Calculated properties

Q: What does r²SCAN+rVV10 give for a surface Cu atom (bonded to 9 Cu, and to Br of the adsorbate; 0.1 Å above the adsorbate-free surface's top heavy atom; one of 6 alike) beside reacted GaBr3 (split into BrGa (on Cu) and 2 × Br (on Cu)) on pristine copper (111) substrate (coverage 1.14 per nm²) (remark: other products may be lower)?
A: The minimum bond distance r$_{min}$(Cu–Cu) is 2.48 Å, the largest bonded Cu–Cu distance is 2.59 Å and the Cu–Br(ads) bond length is 2.50 Å.